Calculations on Ni(dmap)2 adsorbed on Al/Ni-terminated NiAl(110) (dmap: 1-dimethylamino-2-propoxide) with rev-vdW-DF2 yield a shortest bond from adsorbate O to surface Al of 1.83 Å, a C-C bond length within the adsorbate of 1.52 Å, a longest Ni-O bond length within the adsorbate of 2.02 Å, a C-O bond length within the adsorbate of 1.43 Å, a longest Ni-N bond length within the adsorbate of 2.20 Å and a longest C-N bond length within the adsorbate of 1.49 Å.

Calculations on a Mg(Zr) center in tetragonal ZrO2 (in the growth that favours it most, with chemical potentials relative to the elements of -4.85 eV for Mg and -8.96 eV for Zr) with r2SCAN with HSE06 band edges (remark: not checked against measurements) yield a formation energy with Fermi level at valence band top (charge +2) of 1.12 eV, a formation energy with Fermi level at valence band top (charge +1) of 2.03 eV, a formation energy with Fermi level at valence band top (charge 0) of 2.80 eV, a formation energy with Fermi level at valence band top (charge -1) of 4.86 eV, a formation energy with Fermi level at valence band top (charge -2) of 5.90 eV and a formation energy with Fermi level in mid gap of 0.19 eV.

Calculations on H2PO4⁻-promoted Si–O bond hydrolysis of the SiO2 cluster model Si(OSiH3)(OH)2-OSiH3 in water (3 further explicit waters, etchant at 1 mol/L, associative path) with ωB97M-V/C-PCM//B3LYP-D4 (remark: this method missed its lab check) yield a Gibbs energy barrier at 25 °C (largest rise from the reactants or any minimum reached first) of 58.8 kJ/mol and a log10 of the Eyring rate per bond in s⁻¹ (25 °C, 1 mol/L of etchant) of 2.5.

Calculations on the reaction [CH3O3S]* + MoCl5 → Cl* + [CH3O3S]MoCl4 at a full inhibitor layer of methanesulfonic acid (bound by MeSO3H + OH* → CH3SO3* + H2O; 3.6 per nm²), less one molecule per cell, on amorphous Al2O3 with 7.2 OH per nm² (1.11 nm² cell, gas at 10 Pa) with transition-state theory on rev-vdW-DF2//r2SCAN+rVV10 (remark: not checked against measurements; from a constrained structure, not a true saddle; in the adsorbed product the ligand only bridges to the surface; one patch of a glass that a learned potential made; the slab has a lower form; with estimated vibrations) yield a log10 of the net rate per site in s⁻¹, ignoring competing reactions (250 °C) of -0.7, a log10 of the net rate per site in s⁻¹, ignoring competing reactions (400 °C) of -0.5 and a log10 of the net rate per site in s⁻¹, ignoring competing reactions (550 °C) of -0.4.

Calculations on an intermediate complex in the ligand exchange Rh(CH2CHCH2)(CO)2 + AlH3 → RhH(CO)2 + AlH2(CH2CHCH2) in the gas phase (singlet, with both the old and the new bonds) with ωB97X-D3(BJ) yield a Rh-C distance (bond that the reaction breaks) of 2.25 Å, a Rh-C Mayer bond order (bond that the reaction breaks) of 0.79, a Al-H distance (bond that the reaction breaks) of 1.83 Å, a Al-H Mayer bond order (bond that the reaction breaks) of 0.33, a Rh-H distance (bond that the reaction forms) of 1.66 Å and a Rh-H Mayer bond order (bond that the reaction forms) of 0.59.

Calculations on a Hf atom (bonded to 6 O at 1.99 to 2.15 Å; 4.2 Å into the amorphous HfO2 from the SiO2/HfO2 interface nearest the channel's upper face) in a stack of HfO2/SiO2 on Si(001) (model 2) with HSE (remark: one small model of the interface) yield an intrinsic-atomic-orbital (IAO) charge of Hf (ground state) of 1.50 e.

Calculations on a Ga atom (bonded to 5 O at 1.86 to 2.00 Å) in amorphous In-Ga-Zn oxide (In:Ga:Zn = 4:2:3) (defect-free, quenched sample 4) with HSE06 on r2SCAN geometries (remark: such values missed their lab check; a learned potential made the glass) yield a quadrupole coupling C_Q of ⁷¹Ga of 7.7 MHz.

With transition-state theory on RPBE//r2SCAN+rVV10, we obtain for the ligand transfer O* + NbF5 → O-NbF4* + F*, which hands F to a top Ti atom (originally bonded to 5 O) on clean anatase TiO2(101) (1.55 nm² cell) (remark: not checked against measurements; a higher saddle may lie on the way) a log10 of the rate constant of crossing the barrier in s⁻¹ (from the adsorbed state, 150 °C) of 7.9, a log10 of the rate constant of crossing the barrier in s⁻¹ (from the adsorbed state, 250 °C) of 8.8 and a log10 of the rate constant of crossing the barrier in s⁻¹ (from the adsorbed state, 350 °C) of 9.4.

Calculations on Mo_Ru at the (10-11) CTB in hexagonal Ru [P6_3/mmc, No. 194] with RPBE on r2SCAN geometries (remark: not checked against measurements) yield a segregation energy (on the tighter site in the fault plane, negative if bound) of 0.104 eV and a segregation energy (on the lowest site near the fault, negative if bound) of -0.182 eV.

With RPBE//rev-vdW-DF2, we obtain for the elementary reaction Al(CH3)3* → Al(CH3)2* + CH3* on the Al-terminated (001) surface of θ-phase CuAl2 with chlorine preadsorbed at 5.5 atoms/nm² (1.46 nm² cell) (remark: the surface itself rearranges; the layer rearranges into a higher form than its reference, and a lower one may exist) an activation barrier from the adsorbed reactant of 0.92 eV and an energy of the transition state relative to the gas-phase reactant of 0.98 eV.

Calculations on a surface Ir atom (bonded to 9 Ir, and to C and Mo of the adsorbate; 0.2 Å above the adsorbate-free surface's top heavy atom) beside reacted Mo(CO)6 (split into C4MoO4 (on Ir) and 2 × CO (on Ir)) on bare Ir(111) (coverage 0.98 per nm²) with r2SCAN ΔSCF on r2SCAN+rVV10 geometries (remark: its lab check passed, but had no case like this; other products may be lower) yield a core-level Ir 4f7/2 binding energy (from the Fermi level, calibrated to one measured line) of 60.64 eV, a core-level Ir 4f7/2 binding-energy shift (relative to the substrate's own line) of -0.17 eV, an initial-state part of the Ir 4f7/2 shift (relative to the substrate's own line) of -0.36 eV and a final-state (screening) part of the Ir 4f7/2 shift (relative to the substrate's own line) of 0.19 eV.

With r2SCAN+rVV10, we obtain for the reaction HfCp(NMe2)3 → C11H22HfN3* + H* (by C-H scission; HfCp(NMe2)3 = (cyclopentadienyl)tris(dimethylamido)hafnium) at a full inhibitor layer of acetic acid (bound by AcOH → C2H3O2* + ½ H2; 7.4 per nm²) on bare W(110) (1.48 nm² cell) (remark: not checked against measurements; from a constrained structure, not a true saddle; the inhibitors move aside, over an unknown barrier) a transition-state energy (relative to the separated reactants) of 3.50 eV, an activation barrier (from the adsorbed state) of 4.12 eV and a shift of the transition-state energy by the inhibitor (inhibited less uninhibited surface, each at its best site) of 6.72 eV.

With r2SCAN on HSE06 geometries, we obtain for a Pt(i) center in beta-Si3N4 [P6_3/m, No. 176] (charge -1, spin 1/2, about C3h symmetry, nucleus: Si with 4 N at 1.72 to 1.74 Å, 3.97 Å from the atom with the most spin, mean of 6 alike) (remark: this charge is never the stable one) a net spin on the atom (in its Voronoi cell) of 0.003 electrons.

Calculations on the initial uptake of MoO2Cl2 after the inhibitor trichloro(propyl)silane (100 Pa; a layer with a one-molecule gap in each cell wherever it stays) on Mo(110) (bare) against a-Si3N4 terminated by NH2 at 4.3 per nm² and NH at 4.3 per nm² (precursor at 10 Pa) with transition-state theory on r2SCAN+rVV10 (no better than guessing on published processes) (remark: this method missed its lab check on sticking probabilities; first steps on ideal surfaces, not a film's selectivity; one patch of a glass that a learned potential made; the slab has a lower form; this approach missed its lab check on selectivity; uptake on Mo(110) may be too high; uptake on Si3N4 is rough) yield a log10 of the uptake rate on Mo(110) over that on Si3N4 (250 °C) of 8.2 and a log10 of the uptake rate on Mo(110) over that on Si3N4 (400 °C) of 7.3.

Calculations on Cl on O's site in amorphous In-Ga-Zn oxide (In:Ga:Zn = 1:3:6) (at an O site originally bonded to In at 2.12 Å, Zn at 2.15 Å, In at 2.29 Å, In at 2.41 Å) with HSE06 (relaxed in HSE06) (remark: a learned potential made the glass; not checked against measurements; one site in one model; includes a lasting rearrangement of the glass) yield a reaction energy of filling the O vacancy (negative if favourable) (from ½Cl2, charge 0 when empty and +1 when filled, Fermi level at the conduction band minimum) of -2.36 eV and a reaction energy of filling the O vacancy (negative if favourable) (from ½Cl2, charge +2 when empty and +1 when filled, Fermi level at the conduction band minimum) of -2.45 eV.

Calculations on an ordered monolayer of the sulfonic acid C4H10O3S (R-SO3H → RSO3* + ½ H2, R = butyl) on bare Mo(110) (4.77 molecules per nm², 1 per cell) with rev-vdW-DF2 (remark: this kind of calculation missed its lab check) yield a monolayer thickness (from the uncoated surface's top atom to the molecules', not counting H) of 7.2 Å.

With r²SCAN, we obtain for a Ga atom (neighbours O at 1.79, 1.80 and 1.82 Å; nearest metal In at 2.96 Å; 1.85 Å from the defect) at an O vacancy (charge +1; the missing O was bonded to 2 In and 1 Ga; nearest metals Ga at 1.8 Å, In at 2.1 Å, In at 2.4 Å, In at 2.8 Å and Ga at 3.4 Å) in amorphous In-Ga-Zn-O (In:Ga:Zn = 2:1:1) (remark: a learned potential made the glass; this form is never the stable one in HSE06) a net s spin on the atom (in its PAW sphere) of 0.015 electrons, a net p spin on the atom (in its PAW sphere) of 0.045 electrons and a net d spin on the atom (in its PAW sphere) of 0.017 electrons.

Calculations on the gas-phase reaction SiMe3(OtBu) → SiMe2(OtBu) + Me with ωB97M-V//PBE0-D3(BJ) in PySCF yield a bond dissociation enthalpy at 298 K of 397.6 kJ/mol.

Calculations on the fifth intermediate in the aqueous cleavage of the Si-N bond of Si(NH2)2-NH in the ring Si(NH2)2NH(SiH2NH) (a cluster model of silicon nitride) by water (helped by H3PO4) (3 further explicit waters, etchant at 1 mol/L, associative path; at this point: adduct) with B3LYP-D4/C-PCM yield a Si-N distance (bond to the leaving group) of 2.051 Å, a Si-O distance (new bond) of 1.627 Å and an angle between the new bond and the bond to the leaving group of 94 degrees.

With r2SCAN+rVV10, we obtain for (Al, P) co-doped anatase TiO2 (1 Al_Ti + 1 P_Ti in 16 f.u.) (lowest arrangement found, stress-free, space group P1) (remark: not checked against measurements) a mean bond length of Ti of 1.937 Å, an effective coordination number of Ti of 5.7, a mean bond length of Al of 1.870 Å, an effective coordination number of Al of 4.9, a mean bond length of P of 1.549 Å and an effective coordination number of P of 4.

With harmonic transition-state theory on rev-vdW-DF2, we obtain for the reaction CH3I* → CH3* + I* on Al-terminated Al3Ti(110) (remark: this method missed its lab check on barriers) a log10 of the forward rate constant in s⁻¹ (200 °C) of 7.1, a log10 of the forward rate constant in s⁻¹ (300 °C) of 8.0, a log10 of the forward rate constant in s⁻¹ (400 °C) of 8.7, a log10 of the backward rate constant in s⁻¹ (300 °C, per site at unit coverages) of -3.6 and a log10 of the reaction probability per collision from the gas (300 °C) of -3.3.

With RPBE//rev-vdW-DF2, we obtain for HCHO(ads) → CH2(ads) + O(ads) on Si-terminated NbSi2(10-12) (remark: not checked against measurements; the surface itself rearranges) a reaction energy (each species adsorbed separately) of -1.35 eV.

With PBE0-D3(BJ)//ωB97X-D3(BJ), we obtain for the gas-phase dissociative ionization e⁻ + FeOF2 → FeF2 + O⁺ + 2 e⁻ (remark: not checked against measurements; the double hybrid and the other functionals disagree) a thermochemical threshold energy at 0 K of 15.93 eV.

Calculations on a Ga atom (bonded to 4 O; 3.51 Å from the defect) at an O vacancy holding two H (charge 0; as two H on metals; the missing O was bonded to 2 Ga and 1 Zn; nearest metals Ga at 1.8 Å, Zn at 1.9 Å, Ga at 2.2 Å, Zn at 3.2 Å and Ga at 3.2 Å) in amorphous Ga-Zn mixed oxide with a molar Ga-to-Zn ratio of 1:1 with HSE06 on r2SCAN geometries (remark: such values missed their lab check; a learned potential made the glass) yield a quadrupole coupling C_Q of ⁷¹Ga of -10.3 MHz.